Computed values

r2SCAN+rVV10 with HSE06 band edges predicts that hexagonal hafnium(10-10) on top of ferroelectric orthorhombic zirconia(100) (remark: this method failed a lab check: a barrier's change between two metals on one substrate) has an electron barrier of 1.17 eV and a hole barrier of 4.33 eV.

r2SCAN+rVV10 predicts that I4/mcm CuAl2(110) on Fm-3m RbH(100) (remark: this method failed a lab check: work of separation) has a work of separation of 0.79 J/m².

r2SCAN+rVV10 with HSE06 band edges predicts that monolayer α-In2Se3 (tetrahedral In down) on AuIn2(111) (remark: this method failed a lab check: a barrier's change between two contacts, against spectra) has an electron barrier of 0.173 eV and a hole barrier of 1.365 eV.

r2SCAN+rVV10 predicts that cubic praseodymium hexaboride (111) on hexagonal indium nitride (10-10) has a shortest distance across of 1.46 Å and an interface dipole of -0.42 eV.

r2SCAN gives a Pd2Ga/AlGaN2(0001) Schottky junction an interface energy of 1.62 J/m².

r2SCAN+rVV10 predicts that I-42d CdSnAs2(101) on I-42d AgInSe2(101), fit 2 (remark: this method missed its lab check) has a valence offset (film less substrate) of 0.72 eV and a conduction offset (film less substrate) of 0.38 eV.

r2SCAN+rVV10 predicts that trigonal Ti6O(0001) on trigonal tin disulfide (0001) has a shortest distance across of 2.33 Å and an interface dipole of -1.06 eV.

r2SCAN+rVV10 with HSE06 band edges predicts that the orthorhombic barium metaniobate (021)/tetragonal Ga2AsP(001) [zincblende (100)] interface has a valence offset (film less substrate) of -4.20 eV and a conduction offset (film less substrate) of -1.62 eV.